formula	space group	case	theory	remark	result
Ti2Ge3Si	Pmma	interstitial He	DFT (r2SCAN)	-	He binding energy (one added atom) -3.32 eV; effective volume of one added helium atom 13.3 Å3; M_tot(host cell + one He atom) − M_tot(host cell) 0.00 μB
Ca2GdO3	P-3m1	interstitial He	DFT (r2SCAN)	-	He binding energy (one added atom) -1.69 eV; effective volume of one added helium atom 5.4 Å3; M_tot(host cell + one He atom) − M_tot(host cell) 0.32 μB
Hf2 Ir1 N1 Zr1	Cmcm	He_{i}	DFT (r2SCAN)	in a cell of 20 atoms	He binding energy (one added atom) -2.82 eV; effective volume of one added helium atom 4.9 Å3
L12 Cu3Al	-	He_{i}	DFT (r2SCAN)	-	He binding energy (one added atom) -4.27 eV; effective volume of one added helium atom 11.9 Å3; M_tot(host cell + one He atom) − M_tot(host cell) 0.00 μB
NiIr2	Immm	interstitial He	DFT (r2SCAN)	-	He binding energy (one added atom) -4.88 eV; effective volume of one added helium atom 7.1 Å3; M_tot(host cell + one He atom) − M_tot(host cell) 1.58 μB
Co7 Ni3	Amm2	He_{i}	DFT (r2SCAN)	-	He binding energy (one added atom) -4.95 eV; effective volume of one added helium atom 7.5 Å3; M_tot(host cell + one He atom) − M_tot(host cell) 0.00 μB
Gd2OsAg	Fm-3m	interstitial He	DFT (r2SCAN)	-	He binding energy (one added atom) -2.63 eV; effective volume of one added helium atom 10.1 Å3; M_tot(host cell + one He atom) − M_tot(host cell) -0.05 μB
N1 Sc1 Zr3	Pm-3m	He_{i}	DFT (r2SCAN)	-	He binding energy (one added atom) -2.36 eV; effective volume of one added helium atom 5.5 Å3; M_tot(host cell + one He atom) − M_tot(host cell) 0.00 μB
BiInO4	Cmmm	interstitial He	DFT (r2SCAN)	-	He binding energy (one added atom) -1.14 eV; effective volume of one added helium atom 1.8 Å3; M_tot(host cell + one He atom) − M_tot(host cell) 0.00 μB
Fe15Ir	Pm-3m	interstitial He	DFT (r2SCAN)	-	He binding energy (one added atom) -4.10 eV; effective volume of one added helium atom 8.1 Å3; M_tot(host cell + one He atom) − M_tot(host cell) 0.40 μB